Calculated properties

[HSEsol] SiGe7 (Pmm2), +2.25% shear strain between [100] and [010]: computed minimum direct energy gap = 0.592 eV